Simulation summary

We ran r2SCAN on HoTiGe(001) [No. 129] (7.6 Å slab) (remark: doubtful: the cell isn't fully relaxed) and found that its net magnetic moment μ is 1.53 μB/atom.

When FeNi5B4 [No. 12] is calculated with r2SCAN, the net magnetic moment μ is 0.24 μB/atom.

We ran PBEsol on Fe2NiAs(100) [No. 82] (9.1 Å slab) and found that its net magnetic moment μ is 1.21 μB/atom.

We ran vdW-DF2 on Y3Fe2B2N3(100) [No. 139] (3.4 Å slab) and found that its net magnetic moment μ is 0.35 μB/atom.

When RbCrI3(100) [No. 12] (13.6 Å slab) is calculated with r²SCAN+rVV10, the net magnetic moment μ is 0.80 μB/atom.

We ran HSE06 on Mn2AlCoC4 [No. 5] and found that its net magnetic moment μ is 0.75 μB/atom.

We ran PBEsol on SrFeOsO6 [No. 149] (remark: doubtful) and found that its net magnetic moment μ is 0.00 μB/atom.

When FeNi5 [No. 65] is calculated with LDA, the net magnetic moment μ is 0.96 μB/atom.